DFT results

* erbium dialuminide (ErAl2) (P6/mmm, hexagonal): HSE06 (remark: doubtful) density of states within about 0.2 eV of the Fermi level 0.312 states/eV per atom, spin polarisation near the Fermi level -5.39 %